DFT results

[PBEsol] β-Si3N4(0001) surface terminated with 6.0 OH and 6.0 NH per nm², band of the antisymmetric C-H stretch of CH3 bonded to Si (6 modes per cell) at the reacting site after the step O-H* + SiMe3(NMe2) → O-SiMe3* + HNMe2, in-plane cell area of 1.5 nm² (remark: the product may have lower forms): mean length of the stretching bonds = 1.104 Å
[r2SCAN+rVV10] fluorinated (111) surface of cubic bixbyite Y2O3, 3.1 F atoms/nm², reaction Y* + 3 F* + 2 PMe3(g) → Y vacancy + YF3(PMe3)2(g) at a top Y atom (originally bonded to 3 O and 3 F), surface area of 1.94 nm² per cell (remark: not checked against measurements): overall reaction energy per atom removed = 6.61 eV
[transition-state theory with Eckart tunneling on r2SCAN-D4//ωB97X-D3(BJ)] gas-phase reaction Si(OCH3)2(OH)2 + H2O → Si(OCH3)(OH)3 + CH3OH (remark: the same calculation in ωB97M-V missed its lab check on rates): log10 of the rate constant in cm³ molecule⁻¹ s⁻¹ (100 °C, high-pressure limit) = -24.6, log10 of the rate constant in cm³ molecule⁻¹ s⁻¹ (200 °C, high-pressure limit) = -22.6, log10 of the rate constant in cm³ molecule⁻¹ s⁻¹ (300 °C, high-pressure limit) = -21.2, log10 of the rate constant in cm³ molecule⁻¹ s⁻¹ (400 °C, high-pressure limit) = -20.2
[rev-vdW-DF2] otherwise hydrogen-terminated Si(110) surface, band of the Si-H stretch of SiH bonded to three Si (the lower in wavenumber of 2 such; one mode per cell) at the reacting site after the step SiH3CH3(g) → SiH3* + CH3* (at two bonded surface atoms (bare Si and bare Si)), in-plane cell area of 1.3 nm² (remark: the product may have lower forms): harmonic wavenumber = 2067 cm-1
[r2SCAN on HSE06 geometries] wurtzite AlN (P63mc), Ga on Al's site next to O on N's site, charge 0, spin 1/2, about Cs symmetry, nucleus: Al with 4 N at 1.87 to 1.90 Å, 3.09 Å from the atom with the most spin, mean of 2 alike (remark: this charge is never the stable one): quadrupole coupling eQVzz/h of ²⁷Al = 1.96 MHz, net spin on the atom (in its Voronoi cell) = 0.009 electrons
[PBE0-D3(BJ)//ωB97X-D3(BJ)] protolysis of Ti(CH3CH(CH3)O)4 by CH3OH in the gas phase, giving Ti(CH3CH(CH3)O)3(CH3O) and CH3CH(CH3)OH (remark: the same calculation in ωB97M-V missed its lab check on transition metals' reaction enthalpies): reaction enthalpy at 298 K = 4.7 kJ/mol
[HSE06] H interstitial near the Al2SiO5/GaN(0001) interface, 1.8 Å inside GaN from interface 1, where its (0001) Ga face meets Al2SiO5, bonds to 1 N in charge state +1 and to 1 Ga in charge state -1 (remark: one site in one model; one charge is only metastable; the H stays a proton, with its electrons on the stack's own atoms; this method missed its lab check; includes rebonding): vertical level above valence band of GaN (charge 0 to +1) = 2.07 eV, relaxation energy after the vertical transition (charge 0 to +1) = 1.24 eV, mass-weighted displacement ΔQ between the charge states (+1/0) = 11.5 amu^½ Å
[r2SCAN+rVV10] bare θ-TaN(0001), Ta-terminated, etch step NF3(g) → 2 F (each on 3 Ta) + NF (on 3 Ta) (NF3 breaking its N-F bond), surface area of 0.89 nm² per cell (remark: not checked against measurements; the surface is metastable, as it has a lower form): activation barrier (from the adsorbed state) = 0.03 eV, reverse barrier = 11.71 eV, overall barrier (largest rise from any state to a later one) = 0.03 eV